Simulation summary

Formula  Symmetry  System  Functional  Remark  Result  experimental value
orthorhombic MoAu5  Amm2, #38  -  DFT (PBEsol)  -  magnetic moment 0.14 μB/atom  -
monoclinic Ca4Bi2AsPO12  Cm, #8  -  DFT (PBEsol)  -  bulk elastic modulus 70 GPa  -
orthorhombic Hf3Ti2In  Cmmm, #65  (010) slab, film 6.6 angstroms in thickness  SOGGA  -  electron work function 3.95 eV  -
monoclinic RbMgMnCl6  C2, #5  (100) slab, film 13.0 angstroms in thickness  hybrid DFT (HSE06)  -  E_vac − E_VBM 7.98 eV  -
tetragonal NbW3  P42/mmc, #131  neutral W vacancy (12-fold site), 32-atom simulation cell  DFT (r2SCAN)  -  mean outward relaxation of the nearest neighbours around the defect 0.005 Å; maximum displacement of a host atom from its unrelaxed position 0.035 Å  -
tetragonal Zn2SiGeP4  I-4, #82  -  DFT (r2SCAN)  -  formation energy from the elements -0.35 eV/atom  -
BaCuAs  P63/mmc  neutral Cu vacancy, 24-atom cell, from the pure elements  rMS-RPBEl  doubtful: it includes the strain energy of another functional's geometry  ΔE_f 0.33 eV  -
Nb2In  I4/mmm  V substituting for Nb, 1 in 18  DFT (r2SCAN)  -  unit-cell edge length a 3.484 Å; c-axis length 9.477 Å; average bond length at the dopant site (14 nearest neighbors) 3.093 Å; volume change per atom -0.829 %  -
monoclinic PtBrCl2  C2/c, #15  -  DFT (PBEsol)  -  V/N 23.9 Å3/atom  -
tetragonal ZnAs2  P43212, #96  (001) slab, film 14.5 angstroms in thickness  HSEsol  -  theoretical direct band gap 2.137 eV  bulk ZnAs2 (P21/c): band gap = 0.92 eV
trigonal Co6Ni7Cu  P3m1, #156  Zn-for-Co substitution (site 1 of 6), Zn doping level: 16.7%  DFT (r2SCAN)  -  unit-cell edge length a 2.483 Å; c-axis length 28.33 Å; average bond length at the dopant site (12 nearest neighbors) 2.503 Å; volume change per atom 1.316 %  -
trigonal CaMg2PBi  P3m1, #156  (11-20) slab, film 6.7 angstroms in thickness  DFT (r2SCAN)  -  E_vac − E_VBM 4.50 eV  -
rhombohedral Y2Pt6P  R-3m, #166  -  DFT (r2SCAN)  -  V/N 17.4 Å3/atom  -
tetragonal MgCoPd6  P4/mmm, #123  Cd-for-Pd substitution (next to 4 Mg and 8 Pd), 1 in every 24 substituted  DFT (r2SCAN)  -  density of states N(E) averaged over approximately E_F ± 0.4 eV 0.797 states/eV per atom; spin polarisation of the electronic states near the Fermi level -25.41 %; total magnetic moment per cell 12.85 μ_B; maximum site-projected spin moment 2.250 μ_B  -
monoclinic Bi2InS4I  C2/m, #12  (010) slab, film 7.9 angstroms in thickness  HISS+SOC  -  theoretical direct band gap 2.711 eV  -
Yb2SnGe2  P4/mbm  -  DFT (PBEsol)  doubtful: the average over energy may be far from the value at the Fermi level itself, and can even change the other way  density of states N(E) averaged over approximately E_F ± 0.4 eV 4.103 states/eV per atom  -
cubic TiNb2Mo  Fm-3m, #225  Sn-for-Nb substitution, 1 in every 32 substituted  hybrid DFT (HSE06)  -  density of states N(E) averaged over approximately E_F ± 0.4 eV 1.117 states/eV per atom  -
tetragonal UMn4P2  P42/mnm, #136  -  hybrid DFT (HSE06)  -  density of states N(E) averaged over approximately E_F ± 0.4 eV 0.504 states/eV per atom  -
cubic PdGeTe  P213, #198  neutral Ge antisite on the Pd site, 24-atom simulation cell  DFT (r2SCAN)  -  mean outward relaxation of the nearest neighbours around the defect 0.093 Å; maximum displacement of a host atom from its unrelaxed position 0.164 Å  -
PdNiSb  F-43m  (110) surface, 4.1 Å film  DFT-LDA  -  density of states N(E) averaged over approximately E_F ± 0.2 eV 0.788 states/eV per atom  -
monoclinic Sr2AgGe2  C2/m, #12  -  hybrid DFT (HSE06)  doubtful: it includes the strain energy of another functional's geometry  formation energy from the elements -0.52 eV/atom  -
monoclinic LaTaO4  P21/c  Sn substituting for Ta, 1 in 4  DFT (PBEsol)  -  total magnetic moment per cell 0.949 μ_B; maximum site-projected spin moment 0.144 μ_B  -
tetragonal Sr6MgAg  I4/mmm, #139  (100) slab, film 5.7 angstroms in thickness  DFT (r2SCAN)  -  electron work function 2.49 eV  -
hexagonal GaAl2C  P63/mmc, #194  -  MACE-MPA-0 (machine-learned potential)  -  softest optical mode frequency at q = 0 (negative if unstable) 44.90 cm⁻¹  -
Ga2TeS  -  Zn-for-Ga substitution (next to 1 Ga and 3 Te) in a sheet, 1 in every 18 substituted  DFT (r2SCAN)  doubtful  electron work function 5.13 eV  -
tetragonal Rb2MnF5  P4/mmm, #123  Ge-for-Mn substitution, 1 in every 4 substituted  BEEF-vdW  doubtful: the moment doesn't fit the electron count, so bands are partly filled on this k-mesh  total magnetic moment per cell 4.453 μ_B; maximum site-projected spin moment 4.169 μ_B  -
orthorhombic KLiO  Cmce, #64  (001) slab, film 6.4 angstroms in thickness  DFT (r2SCAN)  -  E_vac − E_VBM 3.90 eV  -
tetragonal PdCu3  I4/mmm, #139  (100) slab, film 5.5 angstroms in thickness  r2SCAN+SOC  -  density of states N(E) averaged over approximately E_F ± 0.2 eV 0.274 states/eV per atom  -
RuRh4Pt4  I4/mmm  -  PET-OMat-S (machine-learned potential)  -  softest optical mode frequency at q = 0 (negative if unstable) 97.27 cm⁻¹  -
rhombohedral CdHg3Se2Te2  R3m, #160  (11-20) slab, film 4.5 angstroms in thickness  HSE12  -  E_vac − E_VBM 5.87 eV  -
cubic BaIrP  P213, #198  neutral Xe in an interstitial position, 48-atom simulation cell  DFT (r2SCAN)  -  density of states N(E) averaged over approximately E_F ± 0.4 eV 0.292 states/eV per atom  -
monoclinic Y6CSe3S2  C2/m, #12  (010) slab, film 5.8 angstroms in thickness  DFT (PBEsol)  -  density of states N(E) averaged over approximately E_F ± 0.2 eV 0.636 states/eV per atom  -